DFT results

compound & symmetry & method & lattice mismatch strain with GaAs(001) for the best simple match that retains symmetry [%] \\
\hline
AlCo4Fe5 & #123 & r²SCAN & 0.1 \\
Al2Co11La & #121 & r²SCAN & 1.3 \\